Simulation summary

MgCdSn2O6 (R3), biaxially strained by +1.5% in the (10-10) plane, cell otherwise fixed
functional: SevenNet-0 (machine-learned potential)
E_strained − E_unstrained: 4.922 meV per atom
average in-plane stress (tensile positive): 4.029 GPa

2H-SnS2, under biaxial strain of -1.6% in the (0001) plane
functional: DFT (LDA)
E_strained − E_unstrained: 5.532 meV per atom
average in-plane stress (tensile positive): -2.617 GPa

PtPdAu2 (P2/m), +1.5% strain along [100], no Poisson relaxation
functional: PET-MAD-S 1.6 (machine-learned potential)
E_strained − E_unstrained: 2.187 meV per atom
axial stress under uniaxial loading (tensile positive): 2.867 GPa

Ba2ZrTiO6 (P4/mmm), under biaxial strain of -1.5% in the (110) plane
functional: DFT-PBE
E_strained − E_unstrained: 6.885 meV per atom
average in-plane stress (tensile positive): -5.177 GPa

Ti2W3 (Fmmm), -2.25% biaxial strain in the (010) plane
functional: PET-MAD-S 1.6 (machine-learned potential)
E_strained − E_unstrained: 15.28 meV per atom
average in-plane stress (tensile positive): -7.145 GPa

Cd6Se5Te (R3), -1% uniaxial strain along [0001]
functional: DFT (LDA)
E_strained − E_unstrained: 0.613 meV per atom
axial stress under uniaxial loading (tensile positive): -0.615 GPa

MoGeSi (I4mm), under biaxial strain of +1% in the (001) plane
functional: PET-MAD-S 1.6 (machine-learned potential)
E_strained − E_unstrained: 3.735 meV per atom
average in-plane stress (tensile positive): 4.227 GPa

Ga2PSb (P-4m2), under biaxial strain of +1.5% in the (001) plane
functional: PBE+D4
E_strained − E_unstrained: 3.468 meV per atom
average in-plane stress (tensile positive): 1.467 GPa